First-principles data

Compound & Space group & Case & Functional & Remark & Result \\
\hline
IrO2 & Pa-3 & - & vdW-DF-cx & - & density of states within about 0.4 eV of the Fermi energy 0.619 states/eV per atom \\
In$_6$Rh$_4$Sc$_3$Zr$_3$ & Amm2, #38 & at 8 GPa & WC & - & density of states within about 0.4 eV of the Fermi energy 0.572 states/eV per atom \\
MgRhRuZr & P$\bar{4}$2m, #111 & - & DFT (PBEsol) & - & density of states within about 0.4 eV of the Fermi energy 0.520 states/eV per atom; polycrystalline shear modulus in the Voigt-Reuss-Hill approximation 74.07 GPa; VRH-averaged elastic modulus E 193.0 GPa; Γ-point frequency of the computational cell's topmost phonon branch 331.2 cm⁻¹; Poisson's ratio ν$_H$ in the Hill approximation 0.303; isotropic aggregate V$_P$ 5.581 km/s \\
Co$_6$Si$_4$Ti & P$\bar{6}$m2, #187 & - & DFT (LDA) & - & density of states within about 0.4 eV of the Fermi energy 0.761 states/eV per atom \\
Ag$_3$BiO$_4$ & Aem2, #39 & - & mBEEF & - & density of states within about 0.4 eV of the Fermi energy 0.327 states/eV per atom \\
Ag$_7$LaO$_{12}$ & Im$\bar{3}$, #204 & - & DFT (r2SCAN) & - & density of states within about 0.4 eV of the Fermi energy 0.308 states/eV per atom \\
C$_7$Mo$_3$Si$_4$ & R3m, #160 & - & MS-PBEl & doubtful: the average over energy may be far from the value at the Fermi level itself, and can even change the other way & density of states within about 0.4 eV of the Fermi energy 0.344 states/eV per atom \\
Au$_3$In$_2$Ni$_2$Pd$_2$ & P$\bar{1}$, #2 & P-1 order with 57% unlike pairs & SG4 & - & density of states within about 0.4 eV of the Fermi energy 0.548 states/eV per atom \\
Mo$_3$S$_6$Te$_2$Ti & P3m1, #156 & +0.8% biaxial strain in the (0001) plane & rev-vdW-DF2 & - & density of states within about 0.4 eV of the Fermi energy 0.247 states/eV per atom; energy relative to the unstrained structure 1.527 meV/atom; average in-plane stress (tensile positive) 1.670 GPa \\
ordered Ge$_{1.25}$Si$_{1.75}$C & Pm, #6 & - & DFT (r2SCAN) & - & density of states within about 0.4 eV of the Fermi energy 0.056 states/eV per atom \\
AgAu$_3$Pd$_4$V$_4$ & C2, #5 & +1% biaxial strain in the (001) plane, other dimensions held & DFT (PBEsol) & doubtful & density of states within about 0.4 eV of the Fermi energy 0.823 states/eV per atom; maximum site-projected spin moment 0.981 Bohr magnetons; energy relative to the unstrained structure 3.475 meV/atom; average in-plane stress (tensile positive) 3.773 GPa \\
MoSnTe$_4$ & Cmc2$_1$, #36 & on the lattice of ZrSnTe4 & rev-vdW-DF2 & - & density of states within about 0.4 eV of the Fermi energy 0.535 states/eV per atom; near-E$_F$ spin polarization -1.25 %; maximum site-projected spin moment 0.745 Bohr magnetons \\
Cu4AlInS6 & Cm & +1% uniaxial strain along [001] & HLE17 & - & density of states within about 0.4 eV of the Fermi energy 0.573 states/eV per atom \\
Pt$_3$S$_3$Se$_7$Ti$_2$ & P3m1, #156 & at 2 GPa & rev-vdW-DF2 & - & density of states within about 0.4 eV of the Fermi energy 0.339 states/eV per atom \\
ordered Hf$_{0.75}$Ti$_{0.25}$P & P$\bar{3}$m1, #164 & - & TM & - & density of states within about 0.4 eV of the Fermi energy 0.312 states/eV per atom \\
Cu12Zn3Sn & P4/mmm & at 4 GPa & DFT (r2SCAN) & - & density of states within about 0.4 eV of the Fermi energy 0.265 states/eV per atom \\
Ba$_3$Bi$_2$O$_7$ & I4/mmm, #139 & - & WC & - & density of states within about 0.4 eV of the Fermi energy 0.141 states/eV per atom \\
SSc$_6$SnTe$_4$ & C2/m, #12 & on the lattice of Sc6GeTe4S & r2SCAN+rVV10 & - & density of states within about 0.4 eV of the Fermi energy 0.513 states/eV per atom \\
Fe7Pt2Pd5 & P4/mmm & - & DFT (r2SCAN) & - & density of states within about 0.4 eV of the Fermi energy 0.614 states/eV per atom; near-E$_F$ spin polarization -57.55 %; maximum site-projected spin moment 3.185 Bohr magnetons \\
CoCr & Pm$\bar{3}$m, #221 & on the lattice of CrAl & PBEsol+SOC & - & density of states within about 0.4 eV of the Fermi energy 1.945 states/eV per atom; maximum site-projected spin moment 2.572 Bohr magnetons; magnitude of the largest atomic orbital magnetic moment 0.089 Bohr magnetons \\
Nb$_2$ReTe$_8$W & Pmm2, #25 & - & DFT (PBEsol) & - & density of states within about 0.4 eV of the Fermi energy 0.554 states/eV per atom \\
Ge$_6$HfNi$_6$ & P6/mmm, #191 & +1.5% biaxial strain in the (0001) plane & DFT (PBEsol) & - & density of states within about 0.4 eV of the Fermi energy 0.579 states/eV per atom; energy relative to the unstrained structure 5.409 meV/atom; average in-plane stress (tensile positive) 4.438 GPa \\
Cu$_{12}$FeIn$_3$ & P4/mmm, #123 & +4.5% uniaxial strain along [100] & hybrid DFT (HSE06) & - & density of states within about 0.4 eV of the Fermi energy 0.248 states/eV per atom; near-E$_F$ spin polarization -12.36 %; maximum site-projected spin moment 3.301 Bohr magnetons \\
Hf$_6$InPbZn$_4$ & I4/mmm, #139 & +1% biaxial strain in the (001) plane & DFT (PBEsol) & - & density of states within about 0.4 eV of the Fermi energy 0.745 states/eV per atom; energy relative to the unstrained structure 1.555 meV/atom; average in-plane stress (tensile positive) 1.253 GPa \\
ZrPtNi3Pd & Cm & Cm order with 33% unlike pairs & BEEF-vdW & - & density of states within about 0.4 eV of the Fermi energy 1.046 states/eV per atom \\
CoIn2 & P6222 & at 7.5 GPa & DFT (r2SCAN) & - & density of states within about 0.4 eV of the Fermi energy 0.787 states/eV per atom; enthalpy difference with respect to the Fddd structure 8.800 meV/atom \\
Fe2CoMn3 & P2/m & - & hybrid DFT (HSE06) & - & density of states within about 0.4 eV of the Fermi energy 0.428 states/eV per atom; maximum site-projected spin moment 3.487 Bohr magnetons \\
CeCuHf$_2$N$_4$ & Cmcm, #63 & +0.8% biaxial strain in the (001) plane & DFT (r2SCAN) & - & density of states within about 0.4 eV of the Fermi energy 0.326 states/eV per atom; near-E$_F$ spin polarization 75.21 %; maximum site-projected spin moment 0.640 Bohr magnetons; energy relative to the unstrained structure 2.335 meV/atom; average in-plane stress (tensile positive) 3.807 GPa \\
CTe$_2$ & Ibam, #72 & at 6 GPa & r2SCAN+D3(BJ) & - & density of states within about 0.4 eV of the Fermi energy 0.381 states/eV per atom \\
SSeV & Cm, #8 & no spin & vdW-DF2 & - & density of states within about 0.4 eV of the Fermi energy 0.761 states/eV per atom \\
C$_2$HfV$_2$ & C2, #5 & - & v2-sregTM & - & density of states within about 0.4 eV of the Fermi energy 0.548 states/eV per atom \\
Nb$_2$Sn$_3$Te$_{10}$ & C2/m, #12 & - & rVV10 & - & density of states within about 0.4 eV of the Fermi energy 0.601 states/eV per atom \\